DFT results

At the RPBE on rescaled r2SCAN geometries level, Br trapped at a vacancy of Ti in TiSi2 [Fddd] (remark: not checked against measurements) shows a log10 of the vacancy concentration per host atom required to trap 50% of the Br at 100 °C of -35.5, a log10 of the vacancy concentration per host atom required to trap 50% of the Br at 400 °C of -20.0 and a log10 of the vacancy concentration per host atom required to trap 50% of the Br at 800 °C of -12.9.
At the r2SCAN+rVV10 on rescaled r2SCAN geometries level, Br at a vacancy trap on the Al sublattice of NiAl (nickel monoaluminide) [Pm3̄m] (remark: not checked against measurements; the small cell strains the interstitial, raising its energy; the lone vacancy reconstructs, with one Ni atom moved from its own site to a site of Al) shows a log10 of the vacancy concentration per host atom required to trap 50% of the Br at 100 °C of -76.1, a log10 of the vacancy concentration per host atom required to trap 50% of the Br at 400 °C of -41.9 and a log10 of the vacancy concentration per host atom required to trap 50% of the Br at 800 °C of -26.1.
At the RPBE on rescaled r2SCAN geometries level, Br at a vacancy trap on the Cu sublattice of CuAl₂ (copper dialuminide) [I4/mcm] (remark: not checked against measurements; the small cell strains the interstitial, raising its energy) shows a log10 of the vacancy concentration per host atom required to trap 50% of the Br at 100 °C of -16.2, a log10 of the vacancy concentration per host atom required to trap 50% of the Br at 400 °C of -9.7 and a log10 of the vacancy concentration per host atom required to trap 50% of the Br at 800 °C of -6.7.
According to r2SCAN+rVV10 on rescaled r2SCAN geometries, Br at a vacancy trap site in Rh (metallic rhodium) [Fm3̄m] (remark: not checked against measurements; the small cell strains the interstitial, raising its energy) has a log10 of the vacancy concentration per host atom required to trap 50% of the Br at 100 °C of -87.0, a log10 of the vacancy concentration per host atom required to trap 50% of the Br at 400 °C of -49.0 and a log10 of the vacancy concentration per host atom required to trap 50% of the Br at 800 °C of -31.4.